Calculated properties

FeBr3 (iron(III) bromide) in R-3 / HSE03 / magnetic moment 0.00 Bohr magnetons per atom
LiFeSnO4 in C2, on the lattice of LiFeTiO4 / GGA-PBE / magnetic moment 0.00 Bohr magnetons per atom
Mn2NCl in P3m1, on the lattice of Co2NCl / AM05 / magnetic moment 0.70 Bohr magnetons per atom
VLi2Se2 in P-4m2, opposite spins on successive (001) layers / HSE / magnetic moment 0.00 Bohr magnetons per atom